AgCu<sub>2</sub>Zn<sub>3</sub>(1 1 0) slab in #123, t<sub>film</sub> = 6.0 Å by r²SCAN -> γ<sub>surf</sub> 1.28 J/m²
Rh<sub>4</sub>PtGa<sub>5</sub>(1 1 0) slab in #123, t<sub>film</sub> = 4.1 Å by r²SCAN -> γ<sub>surf</sub> 1.53 J/m²
Fe<sub>4</sub>Ir<sub>3</sub>Ni in #12, Co<sub>Fe</sub> defect, 1 in every 16 substituted by GGA-PBEsol (remark: not the ground state) -> a-axis length 5.199 Å, b-axis lattice constant 5.196 Å, c-axis length 7.628 Å, average distance from the impurity site to the 12 nearest atoms 2.572 Å, lattice volume change on a per-atom basis -0.076 %
AgInTe<sub>2</sub> in #33 by PET-OMat-S (machine-learned potential) -> ΔH<sub>f</sub> -0.30 eV atom⁻¹ [experimental value: AgInTe2 (I-42d): formation enthalpy -123 kJ/mol]
ZrMnZn<sub>4</sub> in #216 by PBEsol+DMFT -> largest local d moment surviving at long times in the paramagnet 1.672 Bohr magnetons, instantaneous d-shell moment (maximum over sites) 2.561 Bohr magnetons, quasiparticle mass enhancement 2.610
Al<sub>7</sub>P<sub>3</sub>As<sub>3</sub>Sb in #44, neutral V<sub>P</sub> defect (site 2 of 3), 28-atom host supercell by HSE -> calculated HOMO-LUMO gap 0.000 eV
LaTa2N4 in Cmcm by r2SCAN+SOC -> D(E) averaged from about 0.4 eV below to about 0.4 eV above E<sub>F</sub> 0.165 states/eV per atom
BaMgF4 in Cmcm, (010) surface, 14.4 Å film by GGA-PBEsol -> conduction band minimum below the vacuum level 1.60 eV
MnAu<sub>2</sub>Sn<sub>6</sub> in #71 by MACE-MPA-0 (machine-learned potential) (remark: doubtful: it relaxed to a cell whose proportions differ from the given one's by over 8%) -> bulk elastic modulus 55 GPa
SmOF(0 0 1) slab in #62, t<sub>film</sub> = 3.4 Å by HSE12 -> net magnetization 1.67 Bohr magnetons per atom
BiIn<sub>2</sub>SbTe<sub>6</sub> in #8, neutral Te<sub>In</sub> defect (site 2 of 2), 30 atoms per supercell, pure elements as reference by r2SCAN+D3(BJ) -> E<sub>f</sub> 1.60 eV
LiInF3, (001) film, about 13 Å thick (on the ordered crystal's own axes), with Tl for the outermost In by HSE (remark: doubtful: this k-mesh is coarse for a metal) -> E<sub>vac</sub> − E<sub>F</sub> 6.35 eV